Computed values

We ran r²SCANh on As on the O site (As_O) (3-fold site) in monoclinic hafnium dioxide in P2_1/c, monoclinic (1 in every 16 substituted) and found that its theoretical largest energy gap near the Fermi level is 1.784 eV, its theoretical ε(lowest unoccupied) − ε(highest occupied) is 1.784 eV, its net spin magnetisation per cell is 1 μ_B and its maximum atom-resolved spin moment is 0.426 μ_B. In experiments on undoped HfO2 (monoclinic, P21/c), the band gap is 5.8 eV.